{"compound": "Li3ScNp2Se6", "space_group": "#12", "method": "DFT-r2SCAN", "valence band effective density of states Nv at 300 K [per cm³]": 1.6e+19, "ΔE to next VB (same spin) [eV]": 0.11, "absolute VBM↑–VBM↓ separation [eV]": 1.49}